Relaxed structures from a DFT study of interstitial Be at the Ga core of the 90° Shockley partial in GaAs (F-43m)

They can include metastable forms and reference structures, such as a clean host or a free molecule. Learned potentials proposed many of the starting structures, and made any amorphous part.

The defect in the dipole's cell (As288BeGa288, charge +2), relaxed in r2SCAN:
577
Lattice="19.6274 -19.6999 0.0151 21.968 19.6999 -0.0305 0 0 16.0337" pbc="T T T"
As 20.427 -16.822 0.012
Ga 22.713 -15.987 0.018
As 15.68 -13.531 0.01
As 22.619 -13.534 0.011
Ga 17.999 -12.707 0.012
Ga 24.897 -12.67 0.01
As 10.982 -10.257 0.02
As 17.969 -10.246 0.006
As 24.878 -10.232 0.003
Ga 20.288 -9.432 0.006
As 20.324 -6.973 0.003
As 27.203 -6.998 0
Ga 22.642 -6.152 0.001
Ga 29.505 -6.203 0.019
Ga 8.598 -6.133 0.013
As 8.506 -3.665 0.015
As 22.764 -3.693 -0.003
As 29.561 -3.747 0.011
Ga 3.802 -2.868 0.015
Ga 1.09 0.42 0.022
Ga 7.822 0.464 0.043
As 35.445 2.826 0.002
As 21.152 2.874 -0.007
As 14.406 3.063 -0.001
Ga 23.485 3.71 -0.008
Ga 37.755 3.712 -0.012
Ga 16.701 3.783 0.005
As 30.604 6.102 0.029
As 16.728 6.209 0.007
As 23.59 6.164 -0.004
Ga 12.153 6.998 -0.011
Ga 19.026 7.006 -0.002
Ga 25.92 6.976 0.001
Ga 32.94 6.953 -0.002
As 12.138 9.421 -0.007
As 19.032 9.448 0.002
As 25.952 9.438 -0.003
Ga 14.437 10.213 0.029
Ga 21.33 10.27 -0.007
Ga 28.277 10.257 0.009
As 21.283 12.723 -0.011
As 28.248 12.725 -0.008
Ga 16.69 13.467 -0.009
Ga 23.584 13.543 -0.013
As 23.469 15.999 -0.023
Ga 18.847 16.8 -0.021
As 3.434 -0.416 0.082
Ga 13.874 0.699 0.119
Ga 30.589 3.616 0.084
As 14.405 12.648 0.069
Ga 31.871 -3.018 0.215
As 32.427 -0.628 0.723
Ga 11.461 0.617 1.528
As 34.72 -0.617 1.74
Ga 12.175 -6.091 1.945
As 12.244 -3.601 1.869
As 28.789 -0.479 1.946
Ga 24.329 0.424 1.929
As 16.981 -16.814 2.012
Ga 19.282 -15.98 2.018
As 19.169 -13.529 2.013
As 26.043 -13.494 1.998
Ga 14.472 -12.747 2.016
Ga 21.472 -12.709 2.015
As 14.468 -10.264 2.008
As 21.439 -10.256 2.008
As 28.31 -10.258 1.996
Ga 30.618 -9.502 2.007
Ga 9.816 -9.404 2.028
Ga 16.801 -9.433 2.012
Ga 23.739 -9.43 2.011
As 30.606 -7.079 2.01
As 16.841 -6.962 2.012
As 23.769 -6.981 2.005
As 9.823 -6.909 2.016
Ga 19.18 -6.152 2.008
Ga 26.075 -6.18 2.002
As 5.022 -3.67 2.024
As 19.305 -3.69 2.009
As 26.167 -3.724 1.996
Ga 35.104 -3.035 2.007
Ga 21.645 -2.859 1.997
Ga 28.469 -2.935 2.012
Ga 14.666 -2.802 1.957
As 15.092 -0.354 1.976
As 21.97 -0.411 1.977
Ga 17.438 0.434 1.983
Ga 39.265 0.433 1.971
As 4.235 2.876 2.003
As 17.731 2.88 2.008
As 24.642 2.87 1.985
As 10.971 2.982 1.962
Ga 34.156 3.572 2.008
Ga 20.041 3.706 2.002
Ga 27.015 3.667 1.995
Ga 6.477 3.774 1.988
Ga 13.247 3.838 1.987
As 27.092 6.136 1.999
As 34.103 6.072 1.994
As 20.137 6.16 2.002
As 13.277 6.25 2.013
Ga 29.439 6.938 2.039
Ga 8.701 7.015 1.965
Ga 15.588 6.995 2.014
Ga 22.447 6.991 2.001
As 15.586 9.427 2.028
As 22.478 9.448 2
As 29.463 9.426 2.013
Ga 17.878 10.246 2.008
Ga 24.792 10.271 2
As 17.833 12.691 2.007
As 24.762 12.733 1.994
Ga 20.118 13.525 1.995
Ga 27.079 13.566 2
As 20.002 15.978 1.983
Ga 22.281 16.817 1.98
As 21.951 19.273 1.986
Ga 32.891 -6.3 2.117
Ga 7.339 -2.797 2.058
Ga 4.635 0.429 2.065
As 31.71 2.769 2.137
As 32.853 -3.871 2.24
As 7.034 -0.337 2.195
Ga 31.033 0.395 2.453
As 11.793 -0.418 3.717
Ga 11.154 -2.82 3.919
As 38.071 -0.429 3.913
Ga 27.645 0.403 3.9
Ga 35.688 0.415 3.878
As 20.438 -16.821 4.019
Ga 22.725 -15.989 4.028
As 15.677 -13.542 4.015
As 22.617 -13.541 4.019
Ga 17.998 -12.715 4.016
Ga 24.904 -12.713 4.02
As 10.982 -10.266 4.025
As 17.972 -10.256 4.012
As 24.865 -10.272 4.013
Ga 27.161 -9.48 4.007
Ga 13.306 -9.399 4.005
Ga 20.29 -9.438 4.012
As 20.328 -6.981 4.007
As 27.16 -7.049 4.008
As 13.326 -6.907 3.984
Ga 29.467 -6.334 4.014
Ga 22.642 -6.155 4.007
Ga 15.677 -6.103 4.005
Ga 8.665 -6.023 4.027
As 29.459 -3.921 4.001
As 36.235 -3.767 4.031
As 22.76 -3.7 3.999
As 15.77 -3.625 4.007
As 8.678 -3.508 4.03
Ga 3.78 -2.878 4.018
Ga 25.076 -2.883 3.998
Ga 18.158 -2.844 4.004
As 3.44 -0.422 4.016
As 18.477 -0.397 4.03
As 25.346 -0.429 3.969
Ga 1.119 0.425 3.993
Ga 14.084 0.44 4.043
Ga 20.848 0.425 3.997
As 28.152 2.825 4.022
As 14.302 2.897 3.975
As 21.161 2.873 4.001
As 35.417 2.858 3.996
As 7.568 3.005 4.007
Ga 16.606 3.704 4.007
Ga 23.496 3.702 3.993
Ga 37.754 3.7 3.979
Ga 9.837 3.832 4.007
As 16.692 6.151 4.015
As 23.601 6.163 3.999
As 9.851 6.25 3.964
Ga 32.942 6.939 4.007
Ga 12.143 7.031 4.016
Ga 18.995 6.971 4.006
Ga 25.931 6.985 4
As 19.017 9.419 4.007
As 12.133 9.452 4.014
As 25.971 9.455 4
Ga 14.444 10.201 4.041
Ga 21.315 10.254 4.004
Ga 28.301 10.292 4.009
As 21.273 12.708 3.999
As 28.301 12.779 3.998
Ga 16.69 13.484 4.019
Ga 23.573 13.532 3.995
As 23.454 15.987 3.985
Ga 18.849 16.82 3.979
Ga 30.572 3.608 4.131
As 30.598 6.094 4.072
As 14.424 12.627 4.08
Ga 31.667 -3.044 4.244
Ga 8.058 0.617 4.288
As 31.15 -0.641 4.771
Ga 10.284 0.607 5.342
As 28.847 -0.627 5.76
As 34.774 -0.481 5.926
Ga 39.244 0.421 5.926
As 10.955 2.914 5.941
As 16.96 -16.823 6.017
Ga 19.271 -15.992 6.022
As 19.161 -13.538 6.023
As 26.044 -13.5 6.036
Ga 14.509 -12.704 6.019
Ga 21.468 -12.719 6.025
As 21.432 -10.265 6.02
As 28.311 -10.259 6.014
As 14.486 -10.236 6.006
Ga 30.612 -9.479 6.036
Ga 9.817 -9.404 6.028
Ga 16.814 -9.418 6.01
Ga 23.733 -9.443 6.017
As 30.604 -7.053 6.041
As 16.85 -6.954 5.999
As 23.755 -6.996 6.015
As 9.825 -6.91 6.027
Ga 26.063 -6.214 6.018
Ga 12.171 -6.069 6.006
Ga 19.186 -6.147 6.006
As 26.127 -3.766 6.012
As 4.992 -3.704 6.013
As 19.311 -3.691 5.997
As 12.226 -3.576 6.008
Ga 28.424 -3.031 5.986
Ga 21.65 -2.861 6.002
Ga 35.077 -2.944 6.017
Ga 7.292 -2.817 6.019
Ga 14.64 -2.786 6.042
As 21.968 -0.414 5.996
Ga 24.296 0.436 5.986
As 4.228 2.879 6.021
As 17.708 2.87 6.011
As 24.624 2.879 6.005
Ga 13.239 3.735 5.987
Ga 20.028 3.694 6.002
Ga 26.981 3.696 5.999
Ga 34.235 3.689 6.037
Ga 6.484 3.764 6.034
As 13.265 6.175 5.998
As 20.131 6.151 6.008
As 27.08 6.156 6.012
As 34.156 6.152 6.01
Ga 8.705 7.009 5.988
Ga 15.566 6.97 6.021
Ga 22.444 6.978 6.003
Ga 29.423 6.967 6.047
As 15.579 9.407 6.041
As 22.473 9.435 6.005
As 29.457 9.445 6.021
Ga 17.875 10.226 6.012
Ga 24.787 10.255 6.004
As 17.841 12.669 6.01
As 24.75 12.714 5.998
Ga 20.118 13.53 6.001
Ga 27.063 13.54 5.997
As 20.004 15.988 5.988
Ga 22.284 16.826 5.988
As 21.97 19.286 5.961
Ga 32.899 -6.289 6.094
As 6.741 -0.404 6.085
Ga 4.46 0.418 6.054
Ga 17.339 0.427 6.056
As 32.866 -3.857 6.173
As 14.945 -0.335 6.175
As 31.91 2.822 6.15
Ga 32.548 0.441 6.46
As 10.183 -0.407 7.63
Ga 10.804 -2.796 7.911
As 25.5 -0.424 7.929
Ga 27.896 0.416 7.893
Ga 35.927 0.39 7.881
As 20.43 -16.823 8.031
Ga 22.718 -15.991 8.034
As 15.68 -13.531 8.027
As 22.624 -13.536 8.031
Ga 17.999 -12.705 8.027
Ga 24.905 -12.678 8.028
As 10.981 -10.256 8.037
As 17.967 -10.243 8.021
As 24.88 -10.238 8.025
Ga 27.188 -9.455 8.026
Ga 13.314 -9.423 8.013
Ga 20.287 -9.429 8.022
As 20.322 -6.97 8.017
As 27.205 -7.005 8.026
As 13.355 -6.947 7.987
Ga 22.64 -6.15 8.017
Ga 29.504 -6.203 8.038
Ga 8.59 -6.131 8.031
Ga 15.702 -6.14 8.01
As 36.226 -3.794 8.004
As 8.495 -3.672 8.029
As 15.829 -3.681 8
As 22.761 -3.69 8.011
As 29.56 -3.747 8.029
Ga 3.8 -2.871 8.029
Ga 18.192 -2.866 8.008
Ga 25.083 -2.866 8.007
As 18.538 -0.423 8.002
As 38.223 -0.437 7.964
Ga 1.091 0.418 8.035
Ga 20.861 0.425 7.991
As 35.446 2.826 8.019
As 7.631 2.878 8.007
As 21.152 2.872 8.008
As 28.188 2.854 7.98
As 14.375 3.005 8.009
Ga 23.483 3.708 8.007
Ga 37.756 3.712 8.004
Ga 9.869 3.773 7.951
Ga 16.659 3.761 8.015
As 30.604 6.102 8.046
As 9.851 6.2 7.979
As 16.721 6.192 8.022
As 23.589 6.162 8.012
Ga 12.144 6.99 7.998
Ga 19.016 6.997 8.014
Ga 25.918 6.974 8.017
Ga 32.94 6.954 8.015
As 12.137 9.415 8.008
As 19.028 9.441 8.019
As 25.949 9.434 8.014
Ga 14.434 10.21 8.044
Ga 21.325 10.266 8.01
Ga 28.273 10.253 8.025
As 21.28 12.72 8.006
As 28.243 12.718 8.009
Ga 16.689 13.466 8.007
Ga 23.582 13.541 8.003
As 23.467 15.996 7.994
Ga 18.847 16.799 7.995
As 3.431 -0.42 8.085
Ga 7.9 0.403 8.06
Ga 30.589 3.617 8.1
As 14.405 12.646 8.086
Ga 31.87 -3.018 8.232
Ga 13.908 0.624 8.255
As 32.427 -0.629 8.741
Ga 11.663 0.587 9.271
As 34.72 -0.618 9.757
As 12.24 -3.578 9.86
Ga 24.332 0.426 9.943
As 11.006 2.9 9.915
As 16.98 -16.815 10.028
Ga 19.282 -15.98 10.033
As 19.168 -13.528 10.029
As 26.051 -13.51 10.02
Ga 14.471 -12.746 10.032
Ga 21.471 -12.709 10.028
As 14.467 -10.263 10.024
As 21.437 -10.255 10.024
As 28.318 -10.292 10.027
Ga 30.616 -9.507 10.021
Ga 9.817 -9.398 10.044
Ga 16.8 -9.432 10.028
Ga 23.738 -9.43 10.026
As 30.604 -7.083 10.027
As 16.84 -6.962 10.029
As 23.767 -6.979 10.021
As 9.827 -6.903 10.029
Ga 19.178 -6.151 10.024
Ga 26.074 -6.179 10.02
Ga 12.176 -6.065 9.956
As 5.013 -3.679 10.041
As 19.306 -3.69 10.024
As 26.164 -3.722 10.013
Ga 35.103 -3.037 10.024
Ga 21.645 -2.857 10.013
Ga 28.468 -2.935 10.029
Ga 14.685 -2.811 9.985
As 28.786 -0.478 9.962
As 15.221 -0.397 10.044
As 21.977 -0.41 9.99
Ga 17.514 0.42 10.031
Ga 39.265 0.432 9.987
As 4.238 2.872 10.025
As 17.733 2.874 10.015
As 24.644 2.872 10
Ga 34.155 3.572 10.024
Ga 20.038 3.706 10.015
Ga 27.016 3.669 10.012
Ga 6.489 3.755 9.977
Ga 13.236 3.835 9.985
As 27.093 6.137 10.015
As 34.102 6.073 10.011
As 13.282 6.246 10.018
As 20.138 6.158 10.017
Ga 8.721 6.97 9.997
Ga 15.589 6.995 10.025
Ga 22.447 6.989 10.017
As 15.586 9.426 10.043
As 22.476 9.446 10.016
As 29.464 9.428 10.029
Ga 17.878 10.245 10.024
Ga 24.79 10.268 10.016
As 17.833 12.69 10.023
As 24.758 12.728 10.011
Ga 20.117 13.525 10.012
Ga 27.074 13.559 10.015
As 20.002 15.977 10
Ga 22.28 16.816 9.996
As 21.951 19.272 10
Ga 32.89 -6.303 10.132
Ga 7.332 -2.819 10.072
Ga 4.609 0.423 10.071
Ga 29.44 6.94 10.056
As 6.99 -0.365 10.18
As 31.709 2.769 10.153
As 32.852 -3.874 10.257
Ga 31.03 0.395 10.469
As 11.795 -0.395 11.604
Ga 11.176 -2.784 11.918
As 38.071 -0.43 11.93
Ga 27.645 0.404 11.918
Ga 35.687 0.414 11.895
Ga 9.875 3.71 11.932
As 20.435 -16.821 12.036
Ga 22.721 -15.987 12.04
As 15.676 -13.542 12.031
As 22.614 -13.54 12.034
Ga 17.997 -12.715 12.031
Ga 24.901 -12.715 12.027
As 10.983 -10.265 12.041
As 17.97 -10.256 12.028
As 24.864 -10.273 12.027
Ga 27.162 -9.486 12.021
Ga 13.305 -9.395 12.02
Ga 20.288 -9.438 12.028
As 27.16 -7.053 12.024
As 20.326 -6.98 12.024
As 13.326 -6.903 11.994
Ga 29.466 -6.336 12.029
Ga 22.639 -6.153 12.023
Ga 15.682 -6.112 12.031
Ga 8.669 -6.02 12.04
As 29.458 -3.922 12.017
As 36.234 -3.769 12.047
As 22.759 -3.698 12.016
As 15.782 -3.641 12.033
As 8.69 -3.503 12.041
Ga 3.776 -2.883 12.034
Ga 25.075 -2.878 12.013
Ga 18.168 -2.848 12.027
As 3.428 -0.427 12.031
As 25.345 -0.425 11.987
Ga 1.11 0.424 12.011
Ga 14.086 0.42 12.024
Ga 20.888 0.427 12.028
As 28.152 2.826 12.039
As 14.311 2.889 11.969
As 21.168 2.876 12.015
As 35.415 2.857 12.012
As 7.568 2.999 12.034
Ga 16.613 3.702 12.01
Ga 23.5 3.705 12.009
Ga 37.752 3.7 11.994
As 9.88 6.159 12.005
As 16.696 6.151 12.026
As 23.604 6.166 12.015
Ga 32.942 6.94 12.024
Ga 12.148 7.024 12.015
Ga 18.998 6.971 12.02
Ga 25.934 6.987 12.017
As 12.128 9.445 12.028
As 19.018 9.42 12.023
As 25.973 9.456 12.016
Ga 21.316 10.253 12.02
Ga 28.303 10.294 12.025
As 21.272 12.708 12.016
As 28.303 12.78 12.013
Ga 16.688 13.482 12.035
Ga 23.572 13.53 12.012
As 23.451 15.984 12.003
Ga 18.848 16.818 11.996
As 18.537 -0.405 12.07
Ga 30.572 3.609 12.148
As 30.599 6.095 12.088
Ga 14.442 10.196 12.054
As 14.421 12.622 12.096
Ga 31.666 -3.046 12.259
Ga 7.895 0.602 12.272
As 31.15 -0.642 12.787
Ga 10.191 0.535 13.139
As 28.848 -0.627 13.777
As 34.774 -0.482 13.942
Ga 39.242 0.421 13.944
As 16.958 -16.823 14.033
Ga 19.267 -15.992 14.038
As 19.158 -13.538 14.039
As 26.04 -13.489 14.049
Ga 14.509 -12.705 14.035
Ga 21.463 -12.718 14.04
As 21.429 -10.264 14.035
As 28.315 -10.273 14.023
As 14.486 -10.236 14.021
Ga 30.612 -9.483 14.05
Ga 9.818 -9.405 14.045
Ga 16.815 -9.423 14.03
Ga 23.73 -9.442 14.029
As 16.853 -6.961 14.022
As 23.754 -6.994 14.029
As 9.828 -6.909 14.041
Ga 19.188 -6.151 14.027
Ga 26.06 -6.209 14.028
Ga 12.175 -6.074 14.019
As 26.126 -3.763 14.026
As 4.992 -3.706 14.031
As 19.317 -3.695 14.02
As 12.235 -3.576 14.008
Ga 28.424 -3.031 14.002
Ga 21.655 -2.862 14.023
Ga 35.076 -2.945 14.034
Ga 7.3 -2.841 14.025
As 21.985 -0.416 14.03
Ga 24.307 0.437 14.012
As 4.224 2.882 14.035
As 11.053 2.852 14.046
As 17.717 2.882 14.023
As 24.626 2.881 14.023
Ga 20.039 3.699 14.016
Ga 26.983 3.697 14.017
Ga 13.328 3.795 13.984
As 13.277 6.215 14.011
As 20.135 6.155 14.024
As 27.082 6.158 14.029
As 34.156 6.151 14.027
Ga 8.711 6.99 13.992
Ga 15.587 6.984 14.033
Ga 22.448 6.981 14.019
As 22.475 9.437 14.022
As 29.458 9.446 14.038
Ga 17.881 10.231 14.027
Ga 24.789 10.256 14.02
As 17.842 12.673 14.026
As 24.751 12.715 14.015
Ga 20.119 13.533 14.018
Ga 27.065 13.538 14.012
As 20.003 15.989 14.005
Ga 22.284 16.827 14.006
As 21.968 19.286 13.982
As 30.603 -7.056 14.056
Ga 32.899 -6.291 14.11
Ga 14.647 -2.794 14.06
As 6.708 -0.424 14.121
Ga 4.428 0.421 14.072
Ga 17.373 0.441 14.064
Ga 34.235 3.689 14.054
Ga 6.473 3.782 14.051
Ga 29.424 6.968 14.065
As 15.584 9.417 14.056
As 32.865 -3.859 14.189
As 14.972 -0.335 14.152
As 31.909 2.822 14.167
Ga 32.548 0.44 14.475
Be 11.69 1 15.217
As 10.121 -0.459 15.665
Ga 10.85 -2.871 15.949
Ga 27.9 0.415 15.912
Ga 35.926 0.391 15.897
Ga 13.315 -9.427 16.029
Ga 27.184 -9.444 16.026
As 13.356 -6.95 16.003
Ga 15.703 -6.142 16.029
As 36.226 -3.793 16.021
As 15.829 -3.679 16.021
Ga 18.194 -2.867 16.026
Ga 25.085 -2.867 16.025
As 18.527 -0.421 16.025
As 25.506 -0.425 15.953
As 38.222 -0.436 15.982
Ga 20.857 0.427 16.015
As 7.623 2.918 16.025
As 28.189 2.854 15.998
Ga 9.865 3.795 16.002
As 9.855 6.215 15.995
